Simulation summary

TiSi2 (Fddd), substrate-free layer, 1.24 nm thick, parallel to the (111) plane, a < b < c setting, 20 atomic layers, Si-terminated on both faces with the cut 0.28 Å above the next Si layer, ordered F adlayer of 4.4 atoms/nm² on the top face
functional: RPBE on rescaled r2SCAN geometries
remark: not checked against measurements; for the clean film: partly reconstructed from the ideal cut
energy of adsorption per fluorine atom from 1/2 F2, negative when bound, neglecting zero-point vibrations: -3.70 eV